First-principles data

Task: estimate the HSE06-D3(BJ)//r²SCAN+rVV10 result for the reaction Hf(NMe2)4 → Hf(NMe2)3* + NMe2* (dissociative adsorption) on pristine wurtzite ZnO(10-10) (A = 1.34 nm² per surface cell) (remark: not checked against measurements).
Answer: adsorption energy of the reactant before it reacts (negative values mean binding) -3.86 eV and ΔE_rxn from the separated reactants to the product -3.82 eV

Q: What does ωB97M-V//r²SCAN+rVV10 give for the reaction SiH4(g) → SiH3* + H* (dissociative adsorption) at the two atoms of one dimer (bare As and bare As) on GaAs(001)-β2(2×4), clean (dimer in the top layer, surface cell of 2.55 nm²) (remark: not checked against measurements)?
A: The adsorption energy of the reactant before it reacts (negative values mean binding) is -0.40 eV and the ΔE_rxn from the separated reactants to the product is 0.47 eV.

Task: estimate the HSE06-D3(BJ)//r²SCAN+rVV10 result for the reaction PH3(g) → PH2* + H* (dissociative adsorption; PH2 goes to the Si rest atom and H to the Si adatom) at an adatom and the nearest rest atom (bare Si and bare Si) on clean Si(111)-2×2 adatom surface (A = 1.54 nm² per surface cell) (remark: not checked against measurements; the path was followed in a higher electronic state; the surface has already gained unpaired spins).
Answer: adsorption energy of the reactant before it reacts (negative values mean binding) -0.84 eV

Task: estimate the r²SCAN+rVV10 result for the reaction O-HfCl3* + tBuOH → O-HfCl2(OtBu)* + HCl (co-reactant's ligand exchange; following O-H* + HfCl4 → O-HfCl3* + HCl; the grafted Hf is bonded to one O and one OH of the surface) on α-cristobalite SiO2(101) with 4.9 single silanols per nm² (1.63 nm² cell) (remark: not checked against measurements).
Answer: adsorption energy of the reactant before it reacts (negative values mean binding) -1.16 eV, reaction energy with both reactants and products at infinite separation 0.06 eV, overall reaction energy at the best site found, separated reactants to separated products -0.15 eV, pre-desorption reaction energy, from separated reactants to adsorbed products -0.41 eV and desorption energy of the volatile product 0.46 eV